Relaxed structures from a DFT study of Pb on Ga's site in GaAl7N8 (Cm)

They can include metastable forms and reference structures, such as a clean host or a free molecule. Learned potentials proposed many of the starting structures, and made any amorphous part.

A periodic cell (Al28Ga3N32Pb, net moment 1 μB), relaxed in HSE06 with forces of up to 0.12 eV/Å left:
64
Lattice="-5.0094 -6.2314 -5.3961 5.0094 -6.2314 5.3961 -5.0098 -6.2314 5.3975" pbc="T T T"
Al -5.004 -7.825 -2.655
N -4.378 -9.377 -1.813
Al -2.486 -9.358 -1.792
N -4.426 -6.23 -1.812
Al -2.521 -6.23 -1.799
Al -2.486 -3.101 -1.792
N -6.934 -12.461 0.003
Al -4.986 -12.461 0.007
N -2.314 -12.461 0
N -1.902 -9.363 0.011
N -6.962 -9.327 -0.014
Ga -5.032 -9.347 -0.012
Al 0.009 -9.304 0.012
Al -5.003 -6.23 -0.008
N -1.963 -6.23 0
Ga -0.014 -6.229 -0.007
Al 0.009 -3.154 0.012
N -1.902 -3.097 0.01
Al -7.452 -10.876 0.931
N -4.472 -10.908 0.949
Al -2.592 -10.87 0.928
N -4.396 -7.774 0.873
Al -2.506 -7.795 0.896
N 0.616 -7.786 0.912
Al -2.506 -4.665 0.897
N 0.616 -4.672 0.911
N 0.709 -10.69 1.034
N 0.709 -1.769 1.034
Al -5.003 -7.804 2.64
N -6.902 -14.019 2.738
Al -5.02 -14.021 2.73
N -1.904 -14.023 2.694
N -6.902 -10.903 2.739
Al -5.021 -10.902 2.73
N -1.903 -10.899 2.694
Al 0.005 -10.866 2.742
N -1.888 -7.819 2.68
Al -0.006 -7.797 2.682
Al -0.006 -4.661 2.681
N -1.888 -4.641 2.681
N -4.271 -6.23 3.305
N -4.422 -15.59 3.602
Al -2.517 -15.579 3.591
N -4.381 -12.461 3.563
Al -2.485 -12.461 3.593
N -4.422 -9.333 3.602
Al -2.517 -9.343 3.591
N 0.631 -9.314 3.583
Al -2.416 -6.23 3.55
N 0.521 -6.229 3.566
Al 2.41 -6.23 3.554
N -1.897 -12.461 5.391
N -1.952 -9.363 5.382
Ga -0.022 -9.344 5.383
Pb 4.966 -6.234 5.371
Al -2.505 -14.008 6.29
Al -2.505 -10.914 6.29
N 0.614 -10.917 6.269
Al -2.443 -7.814 6.326
N 0.539 -7.783 6.346
Al 2.419 -7.82 6.324
Al 0.006 -10.888 8.035
N -1.902 -14.004 8.092
N -1.902 -10.918 8.093

A periodic cell (Al28Ga3N32Pb, charge -1), relaxed in HSE06 with forces of up to 0.12 eV/Å left:
64
Lattice="-5.0094 -6.2314 -5.3961 5.0094 -6.2314 5.3961 -5.0098 -6.2314 5.3975" pbc="T T T"
Al -4.982 -7.822 -2.681
N -4.375 -9.378 -1.814
Al -2.483 -9.365 -1.791
N -4.425 -6.23 -1.809
Al -2.522 -6.23 -1.792
Al -2.483 -3.094 -1.791
N -6.847 -12.461 0.004
Al -4.787 -12.461 0.008
N -1.898 -9.372 0.014
N -6.96 -9.317 -0.024
Ga -5.04 -9.326 -0.015
Al -5.004 -6.23 -0.011
N -1.959 -6.23 0.007
Ga -0.009 -6.23 -0.007
N -1.898 -3.087 0.014
Al -7.41 -10.894 0.921
Al -2.632 -10.874 0.925
N -4.394 -7.761 0.874
Al -2.506 -7.798 0.899
N 0.616 -7.797 0.894
Al -2.506 -4.661 0.899
N 0.616 -4.663 0.894
N -4.514 -10.837 0.996
N 0.77 -10.694 1.037
N 0.77 -1.766 1.037
N -1.895 -14.019 2.683
N -1.895 -10.903 2.683
Al 0.027 -10.869 2.715
Al -4.979 -7.778 2.656
N -1.887 -7.834 2.675
Al -0.014 -7.81 2.661
N -1.887 -4.625 2.675
Al -0.015 -4.65 2.661
N -6.903 -14.018 2.759
Al -5.031 -14.035 2.755
N -6.904 -10.904 2.759
Al -5.031 -10.888 2.755
N -4.215 -6.23 3.318
N 0.476 -6.23 3.478
Al 2.369 -6.23 3.546
N -4.419 -15.601 3.614
Al -2.516 -15.573 3.587
N -4.374 -12.461 3.561
Al -2.475 -12.461 3.583
N -4.419 -9.322 3.614
Al -2.517 -9.349 3.587
N 0.634 -9.313 3.582
Al -2.379 -6.23 3.572
Al -4.983 -15.572 5.421
N -1.9 -12.461 5.39
Al -4.983 -9.351 5.421
N -1.951 -9.374 5.372
Ga -0.03 -9.365 5.381
N 2.295 -6.229 5.386
Pb 4.88 -6.23 5.376
Al -2.506 -14.013 6.291
Al -2.506 -10.909 6.291
N 0.615 -10.93 6.27
Al -2.401 -7.796 6.317
Al 2.377 -7.816 6.321
N 0.496 -7.854 6.392
N -1.894 -13.998 8.092
N -1.894 -10.924 8.092
Al 0.03 -10.913 8.052

A periodic cell (Al28Ga3N32Pb, charge -3, net moment 2 μB), relaxed in HSE06:
64
Lattice="-5.0094 -6.2314 -5.3961 5.0094 -6.2314 5.3961 -5.0098 -6.2314 5.3975" pbc="T T T"
Al -4.977 -7.78 -2.723
N -4.374 -9.358 -1.81
Al -7.509 -9.349 -1.806
Al -2.49 -9.347 -1.802
N -4.405 -6.23 -1.773
Al -2.507 -6.23 -1.778
Al -2.49 -3.112 -1.802
N -6.795 -12.461 0.005
N -6.922 -9.32 -0.039
Ga -5.012 -9.317 -0.011
N -1.925 -9.338 0.014
Al -5.003 -6.23 0.021
N -1.962 -6.23 0.024
Ga -0.012 -6.23 -0.009
N -1.925 -3.121 0.014
Al -7.374 -10.892 0.926
Al -2.592 -10.881 0.913
N -4.409 -7.763 0.905
Al -2.524 -7.786 0.925
N 0.604 -7.809 0.856
Al -2.524 -4.674 0.925
N 0.604 -4.651 0.856
N -4.494 -10.831 1.001
N 0.875 -10.601 1.097
N 0.875 -1.858 1.097
Al 0.018 -7.83 2.638
Al 0.018 -4.629 2.638
N -1.902 -14.026 2.697
N -1.902 -10.896 2.697
Al 0.032 -10.911 2.673
Al -4.987 -7.751 2.73
N -1.846 -7.848 2.675
N -1.846 -4.612 2.675
N -6.859 -14.004 2.777
Al -4.996 -14.038 2.758
N -6.859 -10.918 2.777
Al -4.996 -10.885 2.758
N -4.111 -6.23 3.229
N 0.489 -6.23 3.438
Al 2.399 -6.23 3.532
N -4.392 -15.593 3.609
N -4.357 -12.461 3.563
Al -2.465 -12.461 3.583
N -4.393 -9.329 3.609
Al -2.499 -9.342 3.59
N 0.636 -9.333 3.586
Al -2.338 -6.23 3.57
Al -4.992 -15.646 5.407
N -1.903 -12.461 5.392
N -1.912 -9.371 5.357
Ga -0.003 -9.374 5.385
Al -4.992 -9.276 5.407
Al 0.241 -6.23 5.393
N 2.217 -6.23 5.365
Pb 4.689 -6.23 5.38
Al -2.52 -14.038 6.268
Al -2.52 -10.884 6.268
N 0.6 -10.928 6.301
Al -2.364 -7.799 6.323
Al 2.417 -7.81 6.309
N 0.516 -7.859 6.397
N -1.918 -14.02 8.06
N -1.918 -10.902 8.06
Al 0.022 -10.94 8.126

A periodic cell (Al28Ga3N32Pb, charge -2, net moment 1 μB), relaxed in HSE06:
64
Lattice="-5.0094 -6.2314 -5.3961 5.0094 -6.2314 5.3961 -5.0098 -6.2314 5.3975" pbc="T T T"
Al -4.968 -7.806 -2.67
N -4.365 -9.369 -1.803
Al -2.478 -9.357 -1.789
N -4.415 -6.221 -1.788
Al -2.511 -6.224 -1.785
Al -2.492 -3.102 -1.805
N -6.819 -12.453 0.003
Al -4.774 -12.454 0
N -1.9 -9.356 0.015
N -6.93 -9.31 -0.047
Ga -5.016 -9.316 0.001
Al -5.005 -6.229 0.008
N -1.959 -6.231 0.015
Ga -0.008 -6.207 -0.009
N -1.928 -3.117 0.009
Al -7.393 -10.881 0.922
Al -2.583 -10.892 0.908
N -4.402 -7.753 0.907
Al -2.514 -7.794 0.911
N 0.604 -7.783 0.87
Al -2.516 -4.67 0.904
N 0.608 -4.625 0.872
N -4.485 -10.835 0.994
N 0.843 -10.62 1.08
N 0.81 -1.767 1.088
Al -0.004 -7.811 2.644
Al -0.001 -4.629 2.645
N -1.885 -14.012 2.669
Al -5.002 -10.884 2.75
N -1.882 -10.9 2.683
Al 0.043 -10.874 2.69
Al -4.996 -7.756 2.724
N -1.875 -7.828 2.678
N -1.868 -4.612 2.667
N -6.882 -14.011 2.772
Al -5.015 -14.027 2.761
N -6.87 -10.911 2.768
N -4.176 -6.189 3.283
N 0.476 -6.22 3.452
Al 2.368 -6.246 3.525
N -4.404 -15.588 3.611
Al -2.502 -15.568 3.578
N -4.359 -12.458 3.562
Al -2.464 -12.454 3.576
N -4.388 -9.333 3.601
Al -2.502 -9.346 3.585
N 0.627 -9.309 3.588
Al -2.361 -6.214 3.574
Pb 4.786 -6.315 5.315
Al -4.975 -15.601 5.425
N -1.902 -12.455 5.386
N -1.942 -9.362 5.373
Ga -0.026 -9.359 5.38
Al -5.001 -9.27 5.396
N 2.258 -6.243 5.363
Al -2.52 -14.025 6.266
Al -2.516 -10.894 6.281
N 0.605 -10.922 6.274
Al -2.386 -7.781 6.326
Al 2.381 -7.829 6.3
N 0.498 -7.852 6.398
N -1.923 -14.013 8.054
N -1.895 -10.921 8.088
Al 0.036 -10.897 8.061

A periodic cell (Al28Ga3N32Pb, charge +1), relaxed in DD-RSH-CAM:
64
Lattice="-5.0094 -6.2314 -5.3961 5.0094 -6.2314 5.3961 -5.0098 -6.2314 5.3975" pbc="T T T"
Al -5.006 -7.818 -2.646
N -4.371 -9.365 -1.827
Al -2.478 -9.353 -1.797
N -4.414 -6.23 -1.816
Al -2.506 -6.23 -1.802
Al -2.478 -3.106 -1.797
N -6.946 -12.461 0.004
Al -5.014 -12.461 0.007
N -1.895 -9.357 0.007
N -6.954 -9.333 -0.009
Ga -5.012 -9.347 -0.011
Al -4.995 -6.23 -0.007
N -1.951 -6.23 -0.004
N -1.895 -3.102 0.006
Al -7.448 -10.874 0.927
N -4.432 -10.93 0.931
Al -2.557 -10.867 0.928
N -4.385 -7.766 0.89
Al -2.494 -7.789 0.896
N 0.625 -7.797 0.92
Al -2.494 -4.67 0.896
N 0.625 -4.662 0.92
N 0.673 -10.748 0.994
N 0.673 -1.711 0.994
Al -5.005 -7.818 2.642
N -6.895 -14.02 2.721
Al -5.004 -14.012 2.717
N -1.895 -14.024 2.696
N -6.895 -10.903 2.721
Al -5.004 -10.91 2.717
N -1.894 -10.899 2.696
N -1.885 -7.805 2.688
Al 0.006 -7.794 2.69
N -1.885 -4.654 2.687
Al 0.006 -4.666 2.69
Al 0.004 -10.873 2.75
N -4.323 -6.23 3.4
Al 2.442 -6.23 3.549
N -4.414 -15.586 3.599
Al -2.508 -15.581 3.592
N -4.375 -12.461 3.562
Al -2.481 -12.461 3.595
N -4.414 -9.336 3.599
Al -2.508 -9.342 3.592
N 0.639 -9.326 3.569
Al -2.419 -6.23 3.556
N 0.557 -6.23 3.592
Al -5.002 -15.521 5.398
Ga -5.01 -12.461 5.392
N -1.889 -12.461 5.392
Al -5.002 -9.402 5.398
N -1.945 -9.358 5.388
Ga -0.003 -9.344 5.385
Pb -5.003 -6.23 5.384
N 2.896 -6.23 5.394
Al -2.495 -14.007 6.292
Al -2.495 -10.915 6.292
N 0.625 -10.925 6.286
Al -2.438 -7.817 6.323
N 0.577 -7.761 6.327
Al 2.452 -7.824 6.324
Al 0.004 -10.873 8.038
N -1.893 -14.007 8.096
N -1.892 -10.915 8.096

A periodic cell (Al28Ga3N32Pb, net moment 1 μB), relaxed in DD-RSH-CAM with forces of up to 0.14 eV/Å left:
64
Lattice="-5.0094 -6.2314 -5.3961 5.0094 -6.2314 5.3961 -5.0098 -6.2314 5.3975" pbc="T T T"
Al -5.003 -7.825 -2.657
N -4.378 -9.376 -1.815
Al -2.487 -9.358 -1.793
N -4.425 -6.23 -1.811
Al -2.52 -6.23 -1.799
Al -2.487 -3.101 -1.793
N -6.935 -12.461 0.003
Al -4.985 -12.461 0.008
N -2.312 -12.461 0.001
N -1.904 -9.361 0.01
N -6.963 -9.328 -0.014
Ga -5.03 -9.346 -0.012
Al 0.009 -9.306 0.013
Al -5.004 -6.23 -0.007
N -1.964 -6.23 0.001
Ga -0.011 -6.229 -0.006
Al 0.009 -3.152 0.013
N -1.904 -3.099 0.01
Al -7.455 -10.875 0.931
N -4.469 -10.91 0.949
Al -2.591 -10.872 0.927
N -4.396 -7.772 0.876
Al -2.508 -7.794 0.897
N 0.615 -7.79 0.913
Al -2.507 -4.666 0.897
N 0.615 -4.669 0.912
N 0.707 -10.694 1.032
N 0.708 -1.765 1.032
Al -5.003 -7.802 2.641
N -6.901 -14.019 2.737
Al -5.02 -14.02 2.727
N -1.904 -14.023 2.694
N -6.902 -10.903 2.737
Al -5.02 -10.903 2.727
N -1.903 -10.899 2.694
Al 0.006 -10.866 2.74
N -1.887 -7.818 2.68
Al -0.005 -7.798 2.682
Al -0.006 -4.661 2.682
N -1.887 -4.642 2.681
N -4.271 -6.23 3.309
Al -2.416 -6.23 3.549
N -4.421 -15.59 3.602
Al -2.516 -15.579 3.591
N -4.382 -12.461 3.56
Al -2.485 -12.461 3.592
N -4.421 -9.334 3.602
Al -2.516 -9.343 3.591
N 0.631 -9.315 3.581
N 0.524 -6.229 3.565
Al 2.412 -6.23 3.556
N -1.899 -12.461 5.391
N -1.953 -9.363 5.382
Ga -0.02 -9.345 5.384
Pb 4.969 -6.234 5.371
Al -2.506 -14.009 6.289
Al -2.506 -10.912 6.29
N 0.613 -10.919 6.272
Al -2.445 -7.815 6.326
N 0.541 -7.781 6.345
Al 2.419 -7.819 6.323
Al 0.007 -10.89 8.036
N -1.903 -14.005 8.092
N -1.903 -10.917 8.092

A periodic cell (Al28Ga3N32Pb, charge -1), relaxed in DD-RSH-CAM with forces of up to 0.13 eV/Å left:
64
Lattice="-5.0094 -6.2314 -5.3961 5.0094 -6.2314 5.3961 -5.0098 -6.2314 5.3975" pbc="T T T"
Al -4.982 -7.823 -2.682
N -4.376 -9.377 -1.816
Al -2.484 -9.366 -1.791
N -4.423 -6.23 -1.81
Al -2.52 -6.23 -1.792
Al -2.484 -3.094 -1.791
N -6.851 -12.461 0.004
Al -4.781 -12.461 0.009
N -1.9 -9.372 0.014
N -6.96 -9.316 -0.024
Ga -5.038 -9.326 -0.014
Al -5.004 -6.23 -0.011
N -1.959 -6.23 0.007
Ga -0.007 -6.23 -0.006
N -1.9 -3.087 0.014
Al -7.412 -10.892 0.921
Al -2.634 -10.877 0.924
N -4.395 -7.758 0.876
Al -2.507 -7.797 0.899
N 0.616 -7.8 0.896
Al -2.507 -4.662 0.899
N 0.616 -4.66 0.896
N -4.512 -10.838 0.998
N 0.769 -10.696 1.035
N 0.77 -1.764 1.036
N -1.896 -14.02 2.682
N -1.896 -10.902 2.682
Al 0.028 -10.868 2.714
Al -4.979 -7.776 2.657
N -1.887 -7.833 2.674
Al -0.015 -7.809 2.661
Al -0.015 -4.651 2.661
N -1.887 -4.626 2.674
N -6.903 -14.019 2.759
Al -5.031 -14.035 2.753
N -6.903 -10.903 2.758
Al -5.031 -10.887 2.753
N -4.215 -6.23 3.322
N 0.477 -6.23 3.477
Al 2.368 -6.23 3.549
N -4.418 -15.601 3.614
Al -2.515 -15.574 3.587
N -4.375 -12.461 3.559
Al -2.476 -12.461 3.582
N -4.418 -9.321 3.614
Al -2.516 -9.348 3.587
N 0.634 -9.313 3.58
Al -2.38 -6.23 3.57
Al -4.982 -15.572 5.421
N -1.9 -12.461 5.389
Al -4.982 -9.351 5.422
N -1.951 -9.374 5.372
Ga -0.028 -9.366 5.382
N 2.288 -6.229 5.386
Pb 4.89 -6.23 5.376
Al -2.507 -14.014 6.29
Al -2.506 -10.908 6.29
N 0.615 -10.933 6.272
Al -2.402 -7.799 6.318
Al 2.376 -7.813 6.32
N 0.497 -7.853 6.394
N -1.895 -13.998 8.091
N -1.895 -10.924 8.091
Al 0.03 -10.915 8.053

A periodic cell (Al28Ga3N32Pb, charge -2, net moment 1 μB), relaxed in DD-RSH-CAM:
64
Lattice="-5.0094 -6.2314 -5.3961 5.0094 -6.2314 5.3961 -5.0098 -6.2314 5.3975" pbc="T T T"
Al -4.966 -7.806 -2.672
N -4.365 -9.369 -1.806
Al -2.478 -9.357 -1.789
N -4.412 -6.221 -1.789
Al -2.509 -6.224 -1.784
Al -2.492 -3.101 -1.805
N -6.824 -12.453 0.004
Al -4.77 -12.454 0.002
N -1.902 -9.355 0.015
N -6.931 -9.309 -0.047
Ga -5.015 -9.316 0.001
Al -5.004 -6.229 0.007
N -1.959 -6.231 0.015
N -1.931 -3.117 0.01
Al -7.395 -10.878 0.923
Al -2.585 -10.894 0.908
N -4.401 -7.751 0.907
Al -2.515 -7.793 0.912
N 0.605 -7.785 0.872
Al -2.517 -4.67 0.904
N 0.609 -4.624 0.875
N -4.484 -10.836 0.994
N 0.842 -10.62 1.079
N 0.809 -1.767 1.086
Al -0.004 -7.81 2.645
Al -0.001 -4.63 2.645
N -1.885 -14.012 2.669
Al -5.002 -10.884 2.748
N -1.882 -10.9 2.684
Al 0.044 -10.873 2.689
Al -4.996 -7.756 2.723
N -1.874 -7.827 2.678
N -1.867 -4.613 2.667
N -6.881 -14.011 2.771
Al -5.015 -14.028 2.758
N -6.87 -10.909 2.768
N -4.177 -6.19 3.285
N 0.478 -6.22 3.452
Al 2.367 -6.246 3.528
N -4.403 -15.588 3.61
Al -2.501 -15.568 3.579
N -4.36 -12.458 3.559
Al -2.465 -12.454 3.575
N -4.387 -9.334 3.601
Al -2.502 -9.346 3.585
N 0.627 -9.309 3.587
Al -2.362 -6.214 3.572
Pb 4.793 -6.317 5.316
Al -4.974 -15.6 5.425
N -1.903 -12.455 5.385
Ga -5.015 -12.439 5.389
N -1.943 -9.363 5.373
Ga -0.024 -9.36 5.382
Al -5 -9.272 5.397
N 2.253 -6.242 5.363
Al -2.52 -14.025 6.266
Al -2.516 -10.893 6.281
N 0.605 -10.925 6.276
Al -2.388 -7.784 6.327
Al 2.38 -7.825 6.299
N 0.5 -7.851 6.399
N -1.924 -14.013 8.054
N -1.896 -10.92 8.087
Al 0.037 -10.899 8.061

A periodic cell (Al28Ga3N32Pb, charge -3, net moment 2 μB), relaxed in DD-RSH-CAM:
64
Lattice="-5.0094 -6.2314 -5.3961 5.0094 -6.2314 5.3961 -5.0098 -6.2314 5.3975" pbc="T T T"
Al -4.976 -7.781 -2.723
N -4.374 -9.359 -1.811
Al -7.508 -9.349 -1.806
Al -2.491 -9.348 -1.802
N -4.402 -6.23 -1.774
Al -2.504 -6.23 -1.778
Al -2.491 -3.112 -1.802
N -6.799 -12.461 0.005
N -6.923 -9.319 -0.039
Ga -5.011 -9.317 -0.01
N -1.927 -9.338 0.015
Al -5.002 -6.23 0.02
N -1.962 -6.23 0.024
Ga -0.009 -6.23 -0.008
N -1.927 -3.121 0.014
Al -7.377 -10.89 0.927
Al -2.594 -10.883 0.912
N -4.409 -7.761 0.905
Al -2.524 -7.785 0.925
N 0.605 -7.81 0.859
Al -2.524 -4.674 0.925
N 0.605 -4.649 0.859
N -4.492 -10.833 1.002
N 0.873 -10.601 1.097
N 0.873 -1.858 1.097
Al 0.017 -7.829 2.639
Al 0.017 -4.631 2.639
N -1.902 -14.026 2.697
N -1.902 -10.896 2.697
Al 0.034 -10.909 2.673
Al -4.986 -7.75 2.729
N -1.846 -7.847 2.675
N -1.847 -4.612 2.675
N -6.859 -14.005 2.777
Al -4.996 -14.038 2.756
N -6.859 -10.917 2.777
Al -4.996 -10.884 2.756
N -4.113 -6.23 3.23
N 0.49 -6.23 3.438
Al 2.397 -6.23 3.533
N -4.391 -15.592 3.609
N -4.357 -12.461 3.561
Al -2.465 -12.461 3.582
N -4.391 -9.33 3.609
Al -2.499 -9.342 3.59
N 0.636 -9.332 3.585
Al -2.341 -6.23 3.568
Al -4.991 -15.644 5.408
N -1.903 -12.461 5.391
N -1.913 -9.372 5.357
Ga -0.002 -9.374 5.386
Al -4.991 -9.278 5.408
Al 0.245 -6.23 5.395
N 2.214 -6.23 5.364
Pb 4.697 -6.23 5.38
Al -2.521 -14.038 6.268
Al -2.521 -10.884 6.268
N 0.601 -10.93 6.301
Al -2.368 -7.801 6.323
Al 2.415 -7.808 6.308
N 0.517 -7.858 6.398
N -1.919 -14.02 8.059
N -1.919 -10.902 8.059
Al 0.024 -10.941 8.125

A periodic cell (Al28Ga3N32Pb, charge -3), relaxed in DD-RSH-CAM with forces of up to 0.12 eV/Å left:
64
Lattice="-5.0094 -6.2314 -5.3961 5.0094 -6.2314 5.3961 -5.0098 -6.2314 5.3975" pbc="T T T"
Al -5.013 -7.732 -2.754
Al -7.52 -9.362 -1.791
Al -2.487 -9.352 -1.794
N -4.366 -9.34 -1.837
N -4.386 -6.232 -1.758
Al -2.508 -6.229 -1.775
Al -2.492 -3.11 -1.8
N -2.785 -12.466 0.009
N -1.901 -9.372 0.025
N -6.925 -9.316 -0.031
Ga -5.013 -9.316 -0.036
Al -4.981 -6.23 0.019
N -1.952 -6.231 0.027
Ga -0.005 -6.228 -0.005
N -1.908 -3.092 0.023
Pb -0.282 -12.48 0.191
Al -7.388 -10.89 0.906
N -4.402 -7.78 0.884
Al -2.523 -7.786 0.941
N 0.629 -7.793 0.869
Al -2.522 -4.676 0.939
N 0.63 -4.664 0.871
Al -2.621 -10.891 0.959
N -4.509 -10.831 0.992
N 0.841 -10.606 1.018
N 0.833 -1.857 1.041
Al -0.012 -10.975 2.616
Al 0.034 -7.827 2.649
Al -5.016 -14.042 2.746
N -1.948 -14.042 2.73
Al -5.013 -10.875 2.747
N -1.954 -10.877 2.737
N -1.826 -7.856 2.681
Al -4.972 -7.722 2.72
N -1.821 -4.598 2.678
Al 0.036 -4.632 2.651
N -6.881 -14.009 2.764
N -6.88 -10.914 2.761
N -4.055 -6.214 3.095
N 0.638 -9.355 3.547
Al -2.34 -6.226 3.545
N 0.521 -6.23 3.452
N -4.413 -15.599 3.606
N -4.38 -12.46 3.557
Al -2.484 -12.46 3.595
N -4.414 -9.315 3.612
Al -2.514 -9.326 3.607
Al 2.456 -6.235 3.582
Ga -0.01 -9.374 5.345
Al -4.974 -15.577 5.403
N -1.889 -12.461 5.397
N -1.922 -9.371 5.37
Al -4.98 -9.34 5.405
N -1.803 -6.23 5.392
Al 0.245 -6.23 5.39
Al -2.494 -14.027 6.282
Al -2.494 -10.896 6.283
N 0.607 -10.905 6.267
Al -2.38 -7.8 6.308
N 0.493 -7.863 6.386
Al 2.373 -7.814 6.352
N -1.902 -14.019 8.073
N -1.894 -10.906 8.079
Al 0.046 -10.947 8.088
